Calculated properties

Crystal, Symmetry, Case, Functional, Result
beta-SiC, -, "aluminum–boron defect pair (Al_Si–B_Si), 3C polytype, charge -1, spin 1/2, about Cs symmetry, nucleus: C with 1 B at 1.69 Å, 2 Si at 1.89 Å and 1 Al at 2.12 Å, with the most spin", DD-PBE0 on HSE06 geometries, isotropic HFCC for ¹³C 31.1 MHz; dipolar ¹³C hyperfine coupling constant T (A∥ = a_iso + 2T) 35.5 MHz; net spin within the atom's Voronoi cell 0.368 electrons
HfZrO4, Pc, "Al on Hf's site next to C on O's site, polar orthorhombic phase, Hf and Zr in alternate (001) planes, charge 0, spin 1/2, on the O site with 2 Hf and 1 Zr at a mean 2.11 Å, about C1 symmetry, nucleus: C with 1 O at 1.47 Å, 1 Al at 1.93 Å and 1 Zr at 2.31 Å, part of the defect and with the most spin", PBEsol on HSE06 geometries, isotropic HFCC for ¹³C 64.8 MHz; dipolar ¹³C hyperfine coupling constant T (A∥ = a_iso + 2T) 61.5 MHz; net spin within the atom's Voronoi cell 0.693 electrons
C, Fd-3m, "beryllium–germanium defect pair (Be_C–Ge_C), charge -1, spin 1/2, about C3v symmetry, nucleus: C with 4 C at 1.52 to 1.56 Å, 2.67 Å from the atom with the most spin, mean of 3 alike", hybrid DFT (HSE06), isotropic HFCC for ¹³C 9.64 MHz; dipolar ¹³C hyperfine coupling constant T (A∥ = a_iso + 2T) 1.79 MHz; net spin within the atom's Voronoi cell 0.014 electrons; s-orbital spin population in the atom's PAW sphere 0.001 electrons; local p-channel spin population (PAW-sphere projection) 0.008 electrons
β-Si3N4, -, "carbon–titanium defect pair (C_Si–Ti_Si), charge -3, spin 1/2, about C1 symmetry, nucleus: C with 3 N at 1.43 to 1.51 Å and 1 Si at 1.88 Å, part of the defect, 3.12 Å from the atom with the most spin", hybrid DFT (HSE06), isotropic HFCC for ¹³C 2.65 MHz; dipolar ¹³C hyperfine coupling constant T (A∥ = a_iso + 2T) 0.55 MHz; net spin within the atom's Voronoi cell -0.001 electrons